DFT results

RPBE//rev-vdW-DF2 predicts that the reaction MoCp(CO)(NO)* → MoCp(CO)* + NO* on Mo(110) (remark: this method puts whole depositions too far uphill; close to its periodic image, so may depend on the cell's size) has a reaction energy with each species adsorbed separately of 0.91 eV.

ωB97M-V//r²SCAN+rVV10 gives the ligand transfer F* + Ga(NMe2)3 → NMe2* + GaF(NMe2)2, which hands NMe2 to a top Hf atom (originally bonded to 5 F and 1 O) on a-HfO2 with 6.7 F/nm² (1.19 nm² slab cell) (remark: not checked against measurements; one patch of a glass that a learned potential made; the product has a lower form; the surface is metastable, as it has a lower form) a ΔE_r from isolated reactants to desorbed products of 0.35 eV and an E_des(product) of 1.44 eV.

optB88-vdW//rev-vdW-DF2 gives the dissociation of adsorbed CH2CHCH2 into adsorbed CH2CHCH and H on the Al/Co-terminated CoAl(110) surface (remark: not checked against measurements) a reaction energy with each species adsorbed separately of -0.01 eV.

HSE06-D3(BJ)//r²SCAN+rVV10 with a CCSD(T) cluster correction predicts that the reaction SiH2(g) → SiH2* (addition to dangling bonds; the Si atom bridges the two sites) at the two atoms of the upper terrace's last dimer (bare Si and bare Si) on otherwise H-terminated Si(001)-(2×1) with rebonded SB steps (in-plane supercell area 4.73 nm²) (remark: not checked against measurements; a structure isn't fully relaxed) has a reaction energy with the separated reactants as the zero of energy, to the product of -3.44 eV.

rev-vdW-DF2//r²SCAN+rVV10 gives the reaction EtI → I* + C2H5* (EtI = iodoethane) on pristine Ru(0001) (in-plane cell area 1.01 nm²) (remark: not checked against measurements) a reaction energy before product desorption, relative to the separated reactants of -2.90 eV.

r²SCAN+rVV10//rev-vdW-DF2 predicts that the reaction SiBr3N(CH3)2* → SiBr2N(CH3)2* + Br* on Si-terminated NbSi2(10-12) (remark: not checked against measurements) has a reaction energy with each species adsorbed separately of -1.78 eV.

rev-vdW-DF2 on r²SCAN+rVV10 geometries predicts that the reaction Y-O + HF → Y-F + H-O of one molecule with one Y-O bond in Y2Si2O7 in the amorphous state (mean value for 3 representative bonds) (remark: the same calculation in r2SCAN+rVV10 missed its lab check on reaction energies; a learned potential made the glass; the search is unsure in glasses with a metal; many such bonds gave no path; at some sites the attacked bond doesn't fully break) has a net reaction energy E_rxn (reference: molecule in vacuum and empty glass matrix, negative values favorable) of -0.42 eV.

rev-vdW-DF2 gives conversion of the ring species cyclo[C(CH2CH3)CH2CH2CH2CH]* to cyclo[C(CH2CH3)CH2CH2CHCH]* with release of H* onto Ir(211) (remark: not checked against measurements) a reaction energy with each species adsorbed separately of -0.65 eV.

rev-vdW-DF2 gives the reaction AlCl4* → AlCl3* + Cl* on Al/Rh-terminated RhAl(110) (remark: this method puts whole depositions too far uphill) a reaction energy with each species adsorbed separately of -0.42 eV.

rev-vdW-DF2 predicts that SiCl2CH3* → SiClCH3* + Cl* on the Si-terminated TaSi2(10-12) surface (remark: not checked against measurements) has a reaction energy with each species adsorbed separately of -0.30 eV.

r²SCAN+rVV10//rev-vdW-DF2 predicts that the elementary step CH3F* → CH3* + F* on the Ni-terminated (100) surface of δ-Ni2Si (axes b < a < c) (remark: not checked against measurements) has a reaction energy with each species adsorbed separately of -1.41 eV.

r²SCAN+rVV10//rev-vdW-DF2 predicts that the formation of MoF5* and NH3* from Mo(NH3)F5* on the Mo/N-terminated (001) facet of β-phase Mo2N (remark: this method puts whole depositions too far uphill; may include the slab's own magnetism; the program warned about an electronic state) has a reaction energy with each species adsorbed separately of -1.81 eV.

HSE06-D3(BJ)//r²SCAN+rVV10 predicts that the reaction [C2H5S2]* + MoO2Cl2 → Cl* + [C2H5S2]MoO2Cl at a full inhibitor layer of 1,2-ethanedithiol (bound by ethanedithiol + OH* → C2H5S2* + H2O; 2.7 per nm²) on a-Al2O3 (7.2 OH/nm²) (in-plane cell area 1.11 nm²) (remark: not checked against measurements; one patch of a glass that a learned potential made; the separated products may be too high; the slab has a lower form) has an overall energy change of reaction from isolated reactants to isolated products of -0.08 eV.

RPBE//rev-vdW-DF2 gives SiI3CH2CHCH2(ads) → CH2CHCH2(ads) + SiI3(ads) on NiSi2(111) with Si termination (remark: not checked against measurements) a reaction energy with each species adsorbed separately of -0.56 eV.

r²SCAN+rVV10 gives the reaction Ru(EtCp)(dmpd) → Ru(dmpd)* + EtCp* (Ru(EtCp)(dmpd) = (2,4-dimethylpentadienyl)(ethylcyclopentadienyl)ruthenium) on pristine Cu(111) (in-plane cell area 0.88 nm²) (remark: not checked against measurements) a reaction energy before product desorption, relative to the separated reactants of -0.92 eV.

ωB97M-V//r²SCAN+rVV10 gives the reaction N-H* + SnCl4 → N-SnCl3* + HCl on amorphous Si2N2O with surface coverages of 1.7 nm⁻² for NH2, 3.4 nm⁻² for OH and 3.4 nm⁻² for NH (in-plane cell area 1.18 nm²) (remark: not checked against measurements; its edge-sharing tetrahedra may be unusually reactive; one patch of a glass that a learned potential made; the slab has a lower form) an overall energy change of reaction from isolated reactants to isolated products of 0.00 eV.